DFT results

compound & symmetry & functional & theoretical direct band gap [eV] \\
\hline
KGaSn2Se6 & P1 & HSE06 & 2.14 \\